Within optB88-vdW//rev-vdW-DF2, the SiCl2I(a) → SiCl2(a) + I(a) step on the C49-TiSi2(021) slab terminated by Si (bulk cell with a < c < b) (remark: the same calculation in rev-vdW-DF2 missed its lab check; the surface itself rearranges; a bond is so stretched that an adsorbate may be little more than its pieces) is found to have a reaction barrier measured from the adsorbed reactant of 0.38 eV.
Within optB88-vdW//rev-vdW-DF2, the dissociation of adsorbed CH3CH2CH2 into adsorbed CH3CHCH2 and H on Mo(111) (remark: the same calculation in rev-vdW-DF2 missed its lab check) is found to have a reaction barrier measured from the adsorbed reactant of 0.44 eV.
the reaction Ta(Cp)* → Ta* + (Cp)* on N-terminated ε-TaN(10-11) was studied in r2SCAN+rVV10//rev-vdW-DF2 (remark: the same calculation in rev-vdW-DF2 missed its lab check; the saddle has no imaginary mode on a rigid slab), where its reaction barrier measured from the adsorbed reactant equals 3.12 eV.
Within optB88-vdW//rev-vdW-DF2, the reaction TaHCl4* → TaCl4* + H* on Al-terminated Al3Ta(110) (remark: the same calculation in rev-vdW-DF2 missed its lab check) is found to have a reaction barrier measured from the adsorbed reactant of 0.34 eV.
the reaction AlH3Br* → AlH3* + Br* on W(110) was studied in optB88-vdW//rev-vdW-DF2 (remark: the same calculation in rev-vdW-DF2 missed its lab check), where its reaction barrier measured from the adsorbed reactant equals 0.53 eV.
the reaction C2H5* → C2H4* + H* on Al-terminated RuAl(100) was studied in RPBE//rev-vdW-DF2, where its reaction barrier measured from the adsorbed reactant equals 1.26 eV.
Within optB88-vdW//rev-vdW-DF2, the reaction CO2* → CO* + O* on N/Ti-terminated TiN(100) (remark: the same calculation in rev-vdW-DF2 missed its lab check) is found to have a reaction barrier measured from the adsorbed reactant of 0.47 eV and an energy of the activated complex relative to the reactant in the gas phase of -0.44 eV.
Within RPBE//rev-vdW-DF2, the reaction SiCl3OH* → SiCl3* + OH* on Si-terminated hexagonal MoSi2(10-11) (remark: the reactant is unbound in this method, so this means little) is found to have a reaction barrier measured from the adsorbed reactant of 0.93 eV.
the dissociation of adsorbed NHN into adsorbed NH and N on Ru(0001) was studied in rev-vdW-DF2 (remark: this method missed its lab check), where its reaction barrier measured from the adsorbed reactant equals 0.62 eV.
Within optB88-vdW//rev-vdW-DF2, the dissociation of adsorbed CH3CNC into adsorbed CH2CNC and H on Rh(111) (remark: the same calculation in rev-vdW-DF2 missed its lab check) is found to have a reaction barrier measured from the adsorbed reactant of 0.74 eV.
the reaction CH2OH* → CHOH* + H* on Al/Sc-terminated Al3Sc(111) was studied in r2SCAN+rVV10//rev-vdW-DF2 (remark: the same calculation in rev-vdW-DF2 missed its lab check), where its reaction barrier measured from the adsorbed reactant equals 1.26 eV.
the reaction CCHCHCHCHC* → CCHCHCHCC* + H* on Si-terminated TiSi(210) (axes b < c < a) was studied in RPBE//rev-vdW-DF2, where its reaction barrier measured from the adsorbed reactant equals 1.41 eV.
the reaction TaHCp2* → TaH(Cp)* + (Cp)* on Si-terminated TaSi2(10-12) was studied in optB88-vdW//rev-vdW-DF2 (remark: the same calculation in rev-vdW-DF2 missed its lab check; the barrier may be far too high, as the path may not begin at the reactant's lowest pose), where its reaction barrier measured from the adsorbed reactant equals 1.03 eV.
Within r2SCAN+rVV10//rev-vdW-DF2, the reaction CHCHCHCHC(C)O* → CCHCHCHC(C)O* + H* on Ir(211) (remark: the same calculation in rev-vdW-DF2 missed its lab check) is found to have a reaction barrier measured from the adsorbed reactant of 0.78 eV.
the surface reaction SiCl2N(CH3)2_ads → N(CH3)2_ads + SiCl2_ads on Mo3Si(110), Si termination was studied in r2SCAN+rVV10//rev-vdW-DF2 (remark: the same calculation in rev-vdW-DF2 missed its lab check), where its reaction barrier measured from the adsorbed reactant equals 0.66 eV.
the Mo(NH3)Br4(ad) → Mo(HBr)(NH2)Br3(ad) step on the Mo/N termination of β-Mo2N(001) was studied in RPBE//rev-vdW-DF2, where its reaction barrier measured from the adsorbed reactant equals 1.45 eV.
the dissociation of adsorbed cyclo[CH2CHCHCHCHCH] into adsorbed C6H6 and H on the Cu(111) surface was studied in RPBE//rev-vdW-DF2, where its reaction barrier measured from the adsorbed reactant equals 0.38 eV.
Within RPBE//rev-vdW-DF2, SiH3SiH2SiH2* dissociation into SiH2SiH2* and SiH3* on the Ni/Si-terminated NiSi(111) surface is found to have a reaction barrier measured from the adsorbed reactant of 0.68 eV.
Within RPBE//rev-vdW-DF2, the reaction Ti(N(CH3)2)3(Cp)* → Ti(cyclo[CCHCHCHCH])(N(CH3)2)3* + H* on Al-terminated γ-TiAl(110) (remark: may include the slab's own magnetism; the reactant is unbound in this method, so this means little) is found to have a reaction barrier measured from the adsorbed reactant of 1.71 eV.
the dissociation of adsorbed SiFI into adsorbed SiI and adsorbed F on the Ru/Si-terminated (110) surface of CsCl-type RuSi was studied in rev-vdW-DF2 (remark: this method missed its lab check), where its reaction barrier measured from the adsorbed reactant equals 0.73 eV.
the reaction CH3C(CH2)NH* → CH3C(CH2)N* + H* on Si-terminated NiSi2(111) was studied in optB88-vdW//rev-vdW-DF2 (remark: the same calculation in rev-vdW-DF2 missed its lab check), where its reaction barrier measured from the adsorbed reactant equals 1.27 eV.
Within rev-vdW-DF2, the reaction CH2OH* → HCHO* + H* on Si-terminated Mo5Si3(110) (remark: this method missed its lab check) is found to have a reaction barrier measured from the adsorbed reactant of 0.75 eV.
Within RPBE//rev-vdW-DF2, the reaction CH3C* → CH3* + C* on Si-terminated HfSi(210) (axes b < c < a) is found to have a reaction barrier measured from the adsorbed reactant of 2.01 eV.
the surface reaction SiCl3CH3_ads → CH3_ads + SiCl3_ads on NbSi2(10-12), Si termination was studied in r2SCAN+rVV10//rev-vdW-DF2 (remark: the same calculation in rev-vdW-DF2 missed its lab check; a lower path, on which other bonds change too, may exist; only an estimate, as no saddle converged), where its reaction barrier measured from the adsorbed reactant equals 1.61 eV and its energy of the activated complex relative to the reactant in the gas phase equals 1.18 eV.